Computed values

With PBE, we obtain for BiGaO3 in R3c an E_form of -1.35 eV per atom.
With r2SCAN, we obtain for Al5CuPt2 in Pm (-1.5% biaxial strain in the (010) plane) an average volume per atom of 14.6 Å^3/atom.
With PBE, we obtain for a free-standing 2D crystal of Mo2SSe3 (remark: doubtful) an E_vac − E_VBM of 5.34 eV.
With LDA, we obtain for Mo2SSe2Te in P3m1 (P3m1 order with 4% unlike pairs) (remark: doubtful: it includes the strain energy of another functional's geometry) a relative energy vs. the P3m1 ordering with 8% heteroatomic pairs of 2.642 meV per atom.